When TaTe4 (space group P4/mcc, no. 124) is calculated with DFT (PBE), the bulk modulus is 33 GPa.